Calculated properties

According to DFT-r2SCAN, Zn-site Hg (HgZn) (next to 2 Au, 6 Mg and 2 Zn) in Mg3Au2Zn4 [#12] (substituted fraction x = 1/16) has a lattice parameter along the a axis of 12.86 angstrom, a lattice parameter b of 4.264 angstrom, a lattice parameter c of 6.206 angstrom, a mean dopant–neighbour distance over the 10 closest atoms of 2.914 angstrom and a change in cell volume per atom of 1.274 %.

According to HISS+SOC, the (100) surface of ordered In0.2Ga0.8Sb [#82] (film thickness 19.6 Å) has a calculated lowest direct band-gap energy E_dir of 1.237 eV.

According to DFT-r2SCAN, CaNbSi2O7 [#5] has a lattice parameter along the a axis of 6.797 angstrom, a lattice parameter b of 8.610 angstrom and a lattice parameter c of 4.631 angstrom.

According to DFT (LDA), Mo substituting for Zr (site 2 of 4) in Zr5Te6 [P-3m1] (1 in 15) has an average DOS within approximately ±0.4 eV of the Fermi level of 0.676 states/eV per atom.